Computed values

According to r2SCAN+rVV10, trigonal potassium zinc aluminum arsenide KZnAlAs2 (space group P3m1) has a formation energy per atom of -0.61 eV/atom.
At the r2SCAN+rVV10 level, tetragonal Ga2 Mg1 P4 Si1 (space group I-42m) shows a formation energy per atom of -0.50 eV/atom.
According to PET-OMat corrected by r2SCAN, by heating in classical dynamics, rhombohedral La2 Ni2 O12 Pb1 Ru2 Sr1 (space group R3) (temperature: 1600) has a first structural phase transition temperature (change in average-structure symmetry, MD with a DFT-corrected MLIP) of 550 K.
According to r2SCAN+rVV10, hexagonal thallium scandium selenide TlScSe2 (space group P6_3/mmc) has a magnetic moment per atom of 0.00 Bohr magnetons per atom.
According to r2SCAN, orthorhombic beryllium titanium oxide Be4Ti2O7 (space group Cmc2_1) has a formation energy per atom of -2.87 eV/atom.
At the r2SCAN+rVV10 level, rhombohedral S1 Sb2 Se2 (space group R-3m) shows a mass density of 5.50 g/cm^3, an energy above the lowest-energy combination of other phases of 24 meV per atom and a cohesive energy of 3.09 eV/atom.
At the r2SCAN level, tetragonal lead lanthanum manganese sulfide PbLa2MnS5 (space group I4/mcm) shows a maximum local moment m_max of 3.96 μB, a spontaneous magnetization of 0.00 T and an energy gain of the FM state over the most stable alternative spin configuration of -26.5 meV per magnetic atom.
At the r2SCAN level, a rhombohedral F3 Nb1 O3 Ta1(0001) slab (space group R3m) shows a surface energy γ of 0.74 J m-2.
According to PBEsol, a cubic calcium aluminum oxide Ca3AlO(110) slab (space group Pm-3m) has a surface energy γ of 0.87 J m-2.
At the r2SCAN, from the optical spectrum level, Li2CaB3 (space group Cmcm) shows a Drude plasma energy ħω_p of 4.87 eV.
At the HSE06 level, trigonal B12 O13 Si4 (space group P-3m1) shows a calculated Eg^dir of 3.18 eV.
At the r2SCAN level, a rhombohedral Ge1 Se1(01-12) slab (space group R3m) shows a surface energy γ of 0.20 J m-2.
According to PBEsol, MgCo6Ge2Si4 (space group P6/mmm) has a bulk modulus B0 of 197 GPa.
At the AMSET without the carriers' screening of phonons (r2SCAN's bands fitted to HSE06's, with spin-orbit coupling) level, monoclinic silver copper gold oxide Ag3Cu8AuO6 (space group C2/m) (temperature: 600, bands: hse06, carriers: electrons, doping: 19) shows a μe (AMSET, 600 K) of 11 cm²/Vs, a μe (AMSET, 600 K, second-best axis) of 10 cm²/Vs, a relative contribution of polar optical phonons to electron scattering in the pure crystal at 600 K of 85 %, a polar optical phonon scattering rate of electrons in the pure crystal at 600 K of 123.7 per ps, an electron drift mobility μ computed using AMSET at a carrier density of 10¹⁹ cm⁻³ and 600 K of 9 cm²/Vs and an electrical conductivity at an electron concentration of 10¹⁹ cm⁻³ and 600 K (AMSET) of 15 S/cm.
At the Meep, on r2SCAN with the gap of HSE06 level, tetragonal gallium niobium oxide GaNbO4 (space group I4_1md) shows an extinction ratio of the wire grid at 193 nm of 32.8 dB and a wire-grid polarizer transmittance at 193 nm of 26 %.
At the r2SCAN level, cubic Ir1 Sb1 Te1 (space group P2_13) shows an atomic volume of 22.3 A^3/atom.